| crystal | space group | case | functional | remark | result |
|---|---|---|---|---|---|
| amorphous InGaZnO_x (In/Ga/Zn molar ratio 3/1/2) | - | O atom (neighbours Zn at 1.96 Å (which has 4 O), In at 2.07 Å (5 O), In at 2.34 Å (6 O)), quenched structure 3, no defects, broadening of 1 eV, energy axis shifted so the ZnO peak matches experiment | LAK with a full core hole on r2SCAN geometries | not checked against measurements; a learned potential made the glass | O K-edge absorption cross section at the 1st of 3 peaks 0.81 Mb; σ$_{abs}$ at O K-edge peak 2 of 3 0.89 Mb; σ$_{peak}$ (O K-edge XAS, peak 3 of 3) 0.39 Mb |
| WHOCl$_3$* + H* → WOCl$_3$* + H$_2$* step on the (110) surface of W | - | - | rev-vdW-DF2 | this method missed its lab check; the barrier may be far too high, as the path may not begin at the reactant's lowest pose; only an estimate, as no saddle converged | activation barrier from reactants adsorbed at infinite separation 0.82 eV |
| Cu substituting for Si at the Σ13 (510)[001] symmetric tilt grain boundary in diamond-cubic Si | - | substituting for Si 1.7 Å from the boundary plane, charge 0, one solute atom per 1.51 nm² | DFT (r2SCAN) | not checked against measurements | E$_{seg}$ relative to a substitutional site in bulk Si (negative if bound) -0.54 eV |
| freestanding (001)-oriented monoclinic Hf$_{0.5}$Zr$_{0.5}$O$_2$ (P21/c) thin film with a thickness of 6 cation layers | - | alternating Hf and Zr planes, 2×1 supercell, clean surfaces | HSE06 on r2SCAN+rVV10 geometries | not checked against measurements; the k-mesh can miss a band edge | ionization energy (IE) on the side with the higher vacuum energy 8.57 eV; ionization energy (IE) on the side with the lower vacuum energy 8.04 eV; electron affinity (E$_{vac}$ − E$_C$), higher-E$_{vac}$ face 3.39 eV; E$_{vac}$ − E$_{CBM}$ on the side where the vacuum level is lower 2.86 eV; calculated bandgap energy (counting any surface states) 5.2 eV |
| non-crystalline In-Zn oxide of metal composition In:Zn = 1:3 | - | O atom (bonded to 2 In and 2 Zn; 3.35 Å from the defect) at an O vacancy holding one H (charge +1; as H on metal; the missing O was bonded to 1 In and 3 Zn; nearest metals Zn at 1.9 Å, In at 2.1 Å, Zn at 2.3 Å, Zn at 2.8 Å and Zn at 3.2 Å) | LAK on r2SCAN geometries | such values missed their lab check; a learned potential made the glass | ¹⁷O NMR quadrupolar coupling parameter C_Q 2.99 MHz |
| 4H-SiC | P6$_3$mc, #186 | Au interstitial defect (Au$_\text{i}$) | DFT (r2SCAN) | the guest may have taken a host atom's site; this charge state isn't settled | Bader charge of the Au atom in charge state +3 0.08 e |
| non-crystalline In-Zn oxide of metal composition In:Zn = 2:1 | - | O atom (bonded to 3 In and 1 Zn at 2.01 to 2.23 Å), pristine structure from quench run 1 | DFT (r2SCAN) | such values missed their lab check; a learned potential made the glass | ¹⁷O NMR quadrupolar coupling parameter C_Q -2.91 MHz; EFG asymmetry parameter η 0.44 |
| β-Si3N4(0001) with 6.0 NH2 and 6.0 NH per nm² | - | band of the rock of CH3 bonded to N (mixed with the antisymmetric deformation of CH3 bonded to N; the highest in wavenumber of 4 such; one mode per cell) at the reacting site after the step N-H* + SiMe2(NMe2)2 → N-SiMe2(NMe2)* + HNMe2, 1.5 nm² cell | DFT (PBEsol) | not checked against measurements; the product may have lower forms; rough, from few k-points | in-plane IR intensity per cell (x + y) 50 km/mol |
| amorphous InGaZnO_x (In/Ga/Zn molar ratio 1/2/1) | - | Zn atom (bonded to 5 O; to 4 O without the defect; 2.26 Å from the defect) at interstitial H (charge -1; as a hydroxyl; nearest metals Zn at 2.3 Å, Ga at 2.4 Å, Zn at 2.9 Å, In at 2.9 Å and Ga at 3.0 Å) | DFT (r2SCAN) | not checked against measurements; a learned potential made the glass; metals trap two of the electrons, and in HSE06 such forms are almost never as stable as charge +1; includes a lasting rearrangement of the glass; without the cell's charged background, about 0.2 eV higher per unit of positive charge; with the core hole its sign may differ | initial-state zinc 1s core-electron binding energy minus its mean value in the film without defects 0.01 eV; defect-induced initial-state shift in the Zn 1s binding energy of the same atom -0.15 eV |
| amorphous In-Ga-Zn oxide (In:Ga:Zn = 1:3:6) | - | O atom (bonded to 1 In and 3 Zn; 3.22 Å from the defect) at an O vacancy holding one H (charge -1; as H on metal; the missing O was bonded to 1 In, 1 Ga and 1 Zn; nearest metals Ga at 2.1 Å, Zn at 2.3 Å, Zn at 3.1 Å, In at 3.4 Å and Zn at 3.5 Å) | DFT (r2SCAN) | such values missed their lab check; a learned potential made the glass; it may ionize in a larger cell; metals trap two of the electrons, and in HSE06 such forms are almost never as stable as charge +1 | ¹⁷O NMR quadrupolar coupling parameter C_Q 2.64 MHz; EFG asymmetry parameter η 0.46 |
| non-crystalline HfO$_2$ carrying 6.7 OH per nm² of surface | - | S atom (bonded to H and C, and to Hf of the surface) of intact adsorbed MeSH, 0.84 nm⁻² coverage | r2SCAN on r2SCAN+rVV10 geometries | one small patch, and a learned potential made the glass | Bader charge on S in the ground state -0.08 e; final-state partial charge on S from Bader analysis, including the charge of the core hole -0.08 e; Bader electron gain ΔN of the adsorbate in response to core ionization (overestimates the transferred charge) 0.19 |
| reaction Ti(N(CH3)2)(Cp)* → Ti(Cp)* + N(CH3)2* on Si/Ti-terminated C54-TiSi2(131) (axes a < b < c) | - | - | harmonic transition-state theory on RPBE//rev-vdW-DF2 | - | log10 of the rate constant of the forward reaction in s⁻¹ at 200 °C 1.0; log10 of the rate constant of the forward reaction in s⁻¹ at 300 °C 3.2; log10 of the rate constant of the forward reaction in s⁻¹ at 400 °C 4.8; log10 of the reverse reaction rate per site in s⁻¹ at unit coverages and 300 °C 6.4 |
| gaseous ZnCl(acac) | - | name: (acetylacetonato)chlorozinc | ωB97M-V//ωB97X-D3(BJ) | - | weight of C-centered 2p orbitals in the vertical-ionization hole orbital 60 %; weight of O-centered 2p orbitals in the vertical-ionization hole orbital 33 %; rms radius of the orbital vacated by ionization without geometry relaxation 1.7 Å |
| calcium-doped HfO$_2$ in the polar Pca2_1 phase, Ca on 3.12% of cation sites with compensating V_O on 1.56% of O sites | - | coherently strained (001) film, +2% biaxial, disorder represented by one Hf$_{31}$CaO$_{63}$ quasirandom cell, single ferroelectric domain, 1-axis long, 3-axis parallel to the fluorite-referenced polarization | DFT (LDA) | not checked against measurements | effective thin-film piezoelectric coefficient d$_{33}$,f (substrate-clamped, along the surface normal) -5.35 pm/V |
| CoSi$_2$ | Fm$\bar{3}$m, #225 | complex of one Co atom on an Si site and one Si vacancy | RPBE | not checked against measurements; its lowest form is 2 × Si vacancy plus Co interstitial | binding energy for 2 × Si vacancy and Co interstitial (positive means attraction) 0.81 eV |
| α-Al$_2$O$_3$ | - | As atom occupying an Al lattice site (As$_\text{Al}$), 1×10²⁰ cm⁻³ defects in the -2 charge state, As displaced from the lattice site on relaxation, without phonon–carrier scattering | PBEsol (partly with r2SCAN force constants) + T-matrix and Boltzmann transport | the same calculation in r2SCAN missed its lab check on dopants that give free carriers | mean phonon-defect scattering rate τ⁻¹ at 2 THz from the mass perturbation V$_M$ alone 0.30 ns⁻¹; mean phonon-defect scattering rate τ⁻¹ at 3 THz from the mass perturbation V$_M$ alone 2.1 ns⁻¹; mean phonon-defect scattering rate τ⁻¹ at 4 THz from the mass perturbation V$_M$ alone 11 ns⁻¹; mean phonon-defect scattering rate τ⁻¹ at 6 THz from the mass perturbation V$_M$ alone 150 ns⁻¹; mean phonon-defect scattering rate τ⁻¹ at 8 THz from the mass perturbation V$_M$ alone 77 ns⁻¹; mean phonon-defect scattering rate τ⁻¹ at 12 THz from the mass perturbation V$_M$ alone 36 ns⁻¹ |